| crystal | space group | system | theory | remark | result |
|---|---|---|---|---|---|
| CsK₄H₅ (100) | No. 12 | slab thickness = 11.7 Å | PBEsol | - | surface energy 0.31 J/m² |
| Zr₃Te₂ | No. 139 | point defect Se(Te), 1/10 substitution | r²SCAN+D3(BJ) | - | density of states within about 0.4 eV of the Fermi level 0.581 states/eV per atom |
| BaTa₂O₆ | No. 12 | - | r2SCAN | - | mean electron effective mass 1.11 electron masses |
| MgInVO₄ | No. 74 | point defect Pb(In), 1/4 substitution | HSE12s | - | net spin moment of the cell 7 μB; largest spin moment on one atom 1.853 μB |
| CdHgSeTe | P3m1 | - | PBE0-1/3 | - | calculated widest gap near the Fermi level 1.226 eV; calculated gap between filled and empty levels 1.226 eV |
| Ga2AsBi | I-42d | - | SevenNet-l3i5 (machine-learned potential) | - | volume 28.5 Å³ per atom |
| La2NiPtO6 | C2/m | Cr substituting for Ni, 1 in 4 | PBEsol | not the ground state | calculated widest gap near the Fermi level 0.242 eV; calculated gap between filled and empty levels 0.000 eV |
| CsRb₃Te₂Cl₈Br₄ | No. 115 | - | r²SCAN+SOC | - | formation energy -1.43 eV per atom |
| Li₂BaNb₂O₇ | No. 139 | point defect Nbᵢ×, 24-atom host supercell | WC | - | calculated gap between filled and empty levels 0.000 eV |
| ScNi₂Ge₃ (001) | No. 139 | slab thickness = 11.9 Å | HISS | - | work function 5.26 eV |
| PbZrO₃ | No. 14 | point defect V(O)× (next to 3 Zr), 40-atom host supercell | HSE06 | - | mean outward shift of the defect site's first shell of neighbours 0.169 Å; largest shift of a host atom 0.622 Å |
| In₃Ga₃B₂As₈ | No. 6 | - | r²SCANh | - | calculated widest gap near the Fermi level 0.527 eV; calculated gap between filled and empty levels 0.527 eV |